Computed values

Lu5Ir4Ge10 (P4/mbm), (310) surface
functional: DFT-r2SCAN
surface energy: 1.40 J/m²

LiCuZnSiS4 (I-4), (112)-oriented surface
functional: DFT-r2SCAN
surface energy: 0.59 J/m²

MgTiN2 (R-3m), (10-14)-oriented surface
functional: DFT-PBEsol
surface energy: 1.19 J/m²

Cs2PdAuI5 (P4/mmm), (102)-oriented surface, another cut
functional: DFT-r2SCAN
remark: perhaps lowered by a distortion
surface energy: 0.06 J/m²

Ti4Nb2HgB10O2 (P-6m2), (0001)-oriented surface
functional: DFT-r2SCAN
surface energy: 0.19 J/m²

Sc5Rh2 (C2/c), (30-1) surface
functional: DFT-r2SCAN
surface energy: 1.40 J/m²

KPb12MoS14 (P1), (013)-oriented surface
functional: r²SCAN+rVV10
surface energy: 0.42 J/m²

Tl3Sc5O12 (R-3), (40-41) surface
functional: DFT-r2SCAN
surface energy: 0.88 J/m²

Li3Fe4Ir8Si (Pm-3m), (110)-oriented surface
functional: DFT-r2SCAN
surface energy: 2.37 J/m²

Mg2TiO4 (dimagnesium titanate) (Pnma), (201)-oriented surface
functional: DFT-r2SCAN
surface energy: 1.29 J/m²

HfNi4Si2 (P4_2/mnm), (211)-oriented surface, no spin
functional: DFT-r2SCAN
surface energy: 2.15 J/m²

Zr2NbSi2 (P4/mbm), (100)-oriented surface
functional: DFT-r2SCAN
surface energy: 2.43 J/m²

Mg3Se2S (C2), (10-2)-oriented surface
functional: r²SCAN+rVV10
surface energy: 0.67 J/m²

CaGa2Te4 (I-4), (102)-oriented surface
functional: DFT-r2SCAN
surface energy: 0.32 J/m²

MgAuAl (F-43m), (111)-oriented surface
functional: DFT-r2SCAN
surface energy: 0.92 J/m²

Hf3Zr9O23 (P1), (021)-oriented surface
functional: DFT-r2SCAN
surface energy: 1.17 J/m²

SnSe2 (Pnma), (101) surface
functional: r²SCAN+rVV10
surface energy: 0.21 J/m²

Zr3In (I4/mmm), (100)-oriented surface
functional: DFT-r2SCAN
surface energy: 1.64 J/m²

CaY3CuAu3Si4 (P63/mmc), (11-22) surface
functional: DFT-PBEsol
surface energy: 1.28 J/m²

Ni4GaP (Pmc21), (102) surface, no spin
functional: DFT-r2SCAN
surface energy: 1.51 J/m²

La3IrO6 (P2_1/c), (010)-oriented surface
functional: DFT-r2SCAN
surface energy: 1.08 J/m²

Sr2TeSe (R-3m), (10-14)-oriented surface
functional: r²SCAN+rVV10
surface energy: 0.46 J/m²

KNaLa4Ge2Te3 (P3m1), (0001)-oriented surface
functional: DFT-r2SCAN
surface energy: 0.11 J/m²

TiGe3O8 (C2/m), (201)-oriented surface
functional: DFT-r2SCAN
surface energy: 1.10 J/m²